Computed values

When CsWSbO6 (space group Ima2) is calculated with DFT-r2SCAN, the NN W–O separation is 1.79 Å, the NN Sb–O separation is 1.95 Å and the NN Cs–O separation is 3.07 Å. When BiOAt (space group P4/nmm) is calculated with DFT-HSE06, the theoretical smallest valence-to-conduction band separation at the same k-point is 2.00 eV, the theoretical band gap with SOC is 0.69 eV and the theoretical direct band gap with SOC is 0.74 eV. When Hf2Ni6Ga (space group P-3m1) is calculated with DFT-r2SCAN, the small-sphere absorption in water over the 400–700 nm range is 15 μm²/μm³ and the small-sphere absorption in water over the 700–1350 nm range is 4.1 μm²/μm³. We ran DFT-r2SCAN on Sc4PtAg (space group F-43m) and found that its formation energy from the elements is -0.62 eV per atom. We ran DFT-r2SCAN on VPd6Sb (space group P4/mmm) and found that its mean Bader charge on vanadium atoms is 1.27 e, its mean Bader charge on palladium atoms is -0.31 e and its mean Bader charge on antimony atoms is 0.61 e. We ran DFT-r2SCAN on Hf2ZrNi4Ge4 (space group Immm) and found that its unscreened Drude plasma energy is 2.01 eV, its unscreened plasma energy (minimum over polarisation directions) is 1.21 eV, its lowest-energy plasmon is 18.59 eV, its solar energy absorption of an opaque layer is 48 %, its daylight transmittance of a 10 nm film is 23 % and its width of the hyperbolic frequency range is 0.00 eV. We ran DFT-r2SCAN on Ca2RhSn6 (space group Amm2) and found that its interband contribution to ε_2 at 0.5 eV is 58, its interband contribution to ε_2 at 0.75 eV is 45, its interband contribution to ε_2 at 1 eV is 40, its interband contribution to ε_2 at 1.25 eV is 24, its interband contribution to ε_2 at 1.5 eV is 19 and its interband contribution to ε_2 at 2 eV is 15. When NaTl-type LiZn is calculated with DFT-r2SCAN, the stiffness coefficient c11 is 64.9 GPa, the stiffness coefficient c12 is 39.0 GPa and the stiffness coefficient c44 is 51.0 GPa.